PBEsol predicts that TiV₂N (space group P4/nmm) (remark: without LO-TO splitting) has a maximum zone-center phonon frequency (no LO-TO splitting) of 638 cm-1. r2SCAN+D4 gives SrZnO₂ (space group R-3m) (remark: without LO-TO splitting) a maximum zone-center phonon frequency (no LO-TO splitting) of 773 cm-1. PBEsol predicts that MgTiNiCu (space group F-43m) (remark: without LO-TO splitting) has a maximum zone-center phonon frequency (no LO-TO splitting) of 321 cm-1. r²SCAN predicts that Mn₂GaSi (space group P4/mmm) (constrained to the Mn₂AlSi lattice) (remark: doubtful: the cells may be in different spin or electronic states, so their differences needn't come from the stated change; without LO-TO splitting) has a maximum zone-center phonon frequency (no LO-TO splitting) of 317 cm-1.